Calculated properties

CH$_3$* on dmpd-precovered Ru(0001) (1.3 dmpd/nm²), 1.59 nm² cell, dmpd: 2,4-dimethylpentadienyl; rev-vdW-DF2; minimum adsorbate–surface C–Ru distance: 2.28 angstrom; length of the C–H bond in the adsorbed state: 1.12 angstrom